crystal  symmetry  case  theory  tensile surface stress averaged over directions [N/m]
RbHg$_2$  #74  (1 0 1)-oriented surface, top layer Rb, then 2 Hg  DFT-r2SCAN  0.3
β-SbO$_2$  #15  (1 1 $\bar{1}$)-oriented surface, top layer O (out of SbO), then Sb (out of SbO) and O  DFT-r2SCAN  0.0
PbTi$_3$O$_7$  #11  (1 0 0)-oriented surface, top layer a half layer of Pb, then O  DFT-r2SCAN  1.4
CsAgBr$_2$  #63  (0 2 1)-oriented surface, top layer Cs, then Br  r2SCAN+rVV10  0.2
KCu$_4$As$_2$  #166  (01$\bar{1}$2)-oriented surface, top layer a half layer of K, then Cu  DFT-r2SCAN  0.4
Ba$_2$LaGeSe$_5$  #36  (1 0 0)-oriented surface, top layer Ba$_2$LaGeSe$_5$, then Ba$_2$LaGeSe$_5$  r2SCAN+rVV10  0.3
Heusler Pd$_2$MnIn  -  (1 1 0)-oriented surface, top layer Pd$_2$MnIn, then Pd$_2$MnIn  DFT-r2SCAN  1.9
CuInTiS$_4$  #74  (0 1 1)-oriented surface, top layer a half layer of In, then Cu  DFT-r2SCAN  0.2
Ba2YbReO6  Fm-3m  (111) surface, ending in half a plane of Yb over BaO3  DFT-r2SCAN  0.8
cubic TbNi4Au  F-43m  (100)-oriented surface, outermost layer a half-occupied layer of Au, subsurface 2 Ni  DFT-r2SCAN  1.2
FeCuSb  #129  (1 0 1)-oriented surface, top layer Cu, then Fe  DFT-r2SCAN  -1.1
YbCuW$_2$O$_8$  #13  (0 1 1)-oriented surface, top layer O (out of CuO), then a half layer of O, Cu (out of CuO) and W  DFT-r2SCAN  0.5